First-principles data

We ran HSE06 hybrid DFT on SbO(PO4) in Fddd and found that its calculated band gap is 4.47 eV.